Computed values

Q: What does DFT (PBEsol) give for Ag2 Br1 Cs3 (space group P4/mmm, tetragonal)?
A: The bulk modulus is 11 GPa.

Q: What does SevenNet-l3i5 (machine-learned potential) give for Ag2 Cl6 Rb1 Y1 (space group R-3, rhombohedral)?
A: The bulk modulus is 13 GPa.

Task: estimate the SevenNet-l3i5 (machine-learned potential) result for Li2 Mg1 Pb1 Se4 (space group I-4, tetragonal).
Answer: bulk modulus 27 GPa

Task: estimate the MACE-MPA-0 (machine-learned potential) result for Cd1 Mg2 O4 Zn1 (space group I-4, tetragonal).
Answer: bulk modulus 101 GPa

Task: estimate the DFT (PBEsol) result for Mg2 Se3 Si1 Te1 (space group Cm, monoclinic).
Answer: bulk modulus 27 GPa

Task: estimate the DFT (PBEsol) result for C1 Ga1 Mo2 (space group P-6m2, hexagonal).
Answer: bulk modulus 231 GPa

Q: What does SOGGA11 give for In1 Rh1 Ru1 Sn1 (space group F-43m, cubic)?
A: The bulk modulus is 152 GPa.

Task: estimate the DFT-LDA result for Ag1 Cu1 In2 Te4 (space group I-42m, tetragonal).
Answer: bulk modulus 55 GPa

Q: What does DFT (PBEsol) give for As1 Be2 Na2 P1 (space group C2/m, monoclinic)?
A: The bulk modulus is 50 GPa.

Task: estimate the DFT (PBEsol) result for O6 Sr1 V2 (space group C2/m, monoclinic) (remark: doubtful: two programs disagree under PBEsol).
Answer: bulk modulus 69 GPa

Task: estimate the MACE-MPA-0 (machine-learned potential) result for Ga2 In1 Zr1 (space group I-4m2, tetragonal).
Answer: bulk modulus 92 GPa

Q: What does MACE-MPA-0+D3(BJ) (machine-learned potential) give for Hf1 O6 Sc2 Zn1 (space group R3, rhombohedral)?
A: The bulk modulus is 159 GPa.

Q: What does SevenNet-l3i5 (machine-learned potential) give for Au1 In1 Ni2 (space group P4/mmm, tetragonal)?
A: The bulk modulus is 136 GPa.

Q: What does DFT (PBEsol) give for Cu2 In1 Pd1 (space group P4/mmm, tetragonal)?
A: The bulk modulus is 148 GPa.

Q: What does PET-OMAD-S (machine-learned potential) give for Cd1 S1 Se1 Te1 Zn2 (space group C2, monoclinic)?
A: The bulk modulus is 56 GPa.

Q: What does PET-MAD-S 1.6 (machine-learned potential) give for As3 B4 In2 Sb3 (space group P3m1, trigonal)?
A: The bulk modulus is 81 GPa.

Q: What does MACE-MPA-0 (machine-learned potential) give for Cd1 Mg5 S2 Se4 (space group P1, triclinic)?
A: The bulk modulus is 49 GPa.

Task: estimate the PET-OMat-S (machine-learned potential) result for B4 Ni1 Ti1 (space group Cmmm, orthorhombic).
Answer: bulk modulus 226 GPa

Q: What does DFT (PBEsol) give for Al1 Ga1 Li2 O4 (space group I-4, tetragonal)?
A: The bulk modulus is 97 GPa.

Q: What does DFT (PBEsol) give for Ag1 Bi1 Cd1 (space group C2/m, monoclinic)?
A: The bulk modulus is 60 GPa.

Q: What does PET-OMAD-S (machine-learned potential) give for Ge1 Na2 S3 Se1 Zn1 (space group Cm, monoclinic)?
A: The bulk modulus is 38 GPa.

Q: What does DFT (PBEsol) give for MgY3O (space group Pm-3m)?
A: The bulk modulus is 74 GPa.

Q: What does PET-OMAD-S (machine-learned potential) give for As1 Ca1 Mg2 N1 (space group P4/mmm, tetragonal)?
A: The bulk modulus is 82 GPa.

Q: What does PET-OMAD-S (machine-learned potential) give for NaTlSe2S (space group Cm) (remark: doubtful: it relaxed to a cell whose proportions differ from the given one's by over 8%)?
A: The bulk modulus is 19 GPa.

Task: estimate the DFT (PBEsol) result for Al3 Cu2 W3 (space group P3m1, trigonal).
Answer: bulk modulus 157 GPa

Task: estimate the DFT (PBEsol) result for SrZnPd2Ga (space group I-4m2).
Answer: bulk modulus 84 GPa

Q: What does PET-OMat-S (machine-learned potential) give for Au2 Ga1 Mg1 (space group P4/mmm, tetragonal)?
A: The bulk modulus is 84 GPa.

Q: What does r2SCAN+D3(BJ) give for Eu2CuZn (space group R3m)?
A: The bulk modulus is 27 GPa.

Task: estimate the DFT (PBEsol) result for Li3 Mg1 Pt4 Sc4 (space group P-1, triclinic).
Answer: bulk modulus 98 GPa

Q: What does DFT (PBEsol) give for Ga2 La1 Mn2 (space group I4/mmm, tetragonal) (remark: not the ground state)?
A: The bulk modulus is 85 GPa.

Task: estimate the DFT (PBEsol) result for Cu2 Eu2 In1 (space group Immm, orthorhombic).
Answer: bulk modulus 56 GPa

Task: estimate the DFT (PBEsol) result for Be1 Cd4 S2 Te3 (space group R3m, rhombohedral).
Answer: bulk modulus 50 GPa